According to DFT (PBEsol), beta-divanadium hydride (space group C2/m) ((001) in-plane biaxial strain of +2%) has a density of states within about 0.2 eV of the Fermi level of 0.680 states/eV per atom, a mean Fermi velocity of 3.533 10⁵ m/s, an energy relative to the unstrained cell of 6.586 meV/atom and a mean in-plane stress, positive in tension of 5.765 GPa.

According to DFT (PBE), titanium monosilicide (space group Cmmm) ((001) in-plane biaxial strain of -1.5%) has a density of states within about 0.2 eV of the Fermi level of 0.573 states/eV per atom, an energy relative to the unstrained cell of 4.365 meV/atom and a mean in-plane stress, positive in tension of -2.580 GPa.

According to DFT (PBE), Li$_{4}$NbO$_{4}$ (space group I4/m) has a density of states within about 0.2 eV of the Fermi level of 0.031 states/eV per atom.

According to revTPSS, rutile niobium(IV) oxide (space group P4$_{2}$/mnm) has a density of states within about 0.2 eV of the Fermi level of 0.489 states/eV per atom.

According to r2SCAN meta-GGA, Pt$_{3}$Ni$_{3}$Ge$_{2}$Si (space group Pm) has a density of states within about 0.2 eV of the Fermi level of 0.244 states/eV per atom.

At the DFT (PBE) level, CoPt$_{3}$Ge$_{2}$Si$_{2}$ (space group Pm) shows a density of states within about 0.2 eV of the Fermi level of 0.316 states/eV per atom.

At the r2SCAN meta-GGA level, a sheet of WVTe$_{4}$ (at the lattice parameters of WMoTe$_{4}$) shows a density of states within about 0.2 eV of the Fermi level of 0.603 states/eV per atom.

According to DFT (PBE), AuCu3-type YIn$_{3}$ (space group Pm-3m) has a density of states within about 0.2 eV of the Fermi level of 0.444 states/eV per atom and a mean Fermi velocity of 7.178 10⁵ m/s.

At the DFT (PBEsol) level, Ta2Cl (space group C2/m) shows a density of states within about 0.2 eV of the Fermi level of 0.618 states/eV per atom and a mean Fermi velocity of 4.337 10⁵ m/s.

According to revPBE, CuZr (space group Cm) (+3% biaxial strain in the (010) plane) has a density of states within about 0.2 eV of the Fermi level of 1.024 states/eV per atom.

At the PBEsol+SOC level, SiSn (space group R-3m) shows a density of states within about 0.2 eV of the Fermi level of 0.234 states/eV per atom and a mean Fermi velocity of 4.394 10⁵ m/s.

At the DFT (PBE) level, TiAl$_{2}$ (space group Cmmm) (+2.25% [001] uniaxial strain, lateral dimensions fixed) shows a density of states within about 0.2 eV of the Fermi level of 0.445 states/eV per atom, an energy relative to the unstrained cell of 4.557 meV/atom and a uniaxial stress, positive in tension of 3.994 GPa.

At the DFT (PBEsol) level, LaVMo$_{2}$ (space group P2/m) (at the lattice parameters of HfVMo$_{2}$) shows a density of states within about 0.2 eV of the Fermi level of 1.025 states/eV per atom and a mean Fermi velocity of 3.232 10⁵ m/s.

At the PBEsol+D3(BJ) level, LiCu$_{2}$ (space group P-3m1) shows a density of states within about 0.2 eV of the Fermi level of 0.290 states/eV per atom and a mean Fermi velocity of 9.359 10⁵ m/s.

According to DFT (PBEsol), PtIr (space group P-3m1) has a density of states within about 0.2 eV of the Fermi level of 1.295 states/eV per atom, a mean Fermi velocity of 4.030 10⁵ m/s, a Drude plasma energy (mean over directions) of 7.225 eV, a Drude plasma energy (in the basal plane) of 7.545 eV, a Drude plasma energy (along c) of 6.537 eV and a resistivity times mean free path, ρλ (mean over directions) of 5.198 10⁻¹⁶ Ω m².

According to PBE+D2, RuMoN$_{2}$ (space group P-6m2) (at the lattice parameters of TiMoN$_{2}$) has a density of states within about 0.2 eV of the Fermi level of 0.810 states/eV per atom and a mean Fermi velocity of 3.261 10⁵ m/s.